TiCr₂AlC₂ (P6₃/mmc) by DFT (PBEsol) => shear sound speed (polycrystalline) 5.145 km/s, Debye temperature from elastic constants 770.0 K
Sc₂FeCo₃ (R3̄m) by DFT (PBEsol) => shear sound speed (polycrystalline) 2.993 km/s, Debye temperature from elastic constants 420.4 K
KAlTe2 (P42/m) by DFT (PBEsol) => shear sound speed (polycrystalline) 0.866 km/s, Debye temperature from elastic constants 80.50 K
BaMgAu₂Zn (C2) by PET-OMat-S (machine-learned potential) => shear sound speed (polycrystalline) 1.288 km/s, Debye temperature from elastic constants 148.2 K
Ti₃VRh₄ (I4/mmm) by DFT (PBEsol) => shear sound speed (polycrystalline) 2.772 km/s, Debye temperature from elastic constants 383.9 K
Ba₃MnBi₂O₉ (P3̄m1) by DFT (PBEsol) => shear sound speed (polycrystalline) 3.062 km/s, Debye temperature from elastic constants 415.3 K
PdGeS (Pca2₁) by DFT (PBEsol) => shear sound speed (polycrystalline) 3.005 km/s, Debye temperature from elastic constants 389.9 K
TaCo₅Zn₄ (P4/mmm), using the TaPd₅Zn₄ cell parameters by DFT (PBEsol) => shear sound speed (polycrystalline) 1.637 km/s, Debye temperature from elastic constants 225.5 K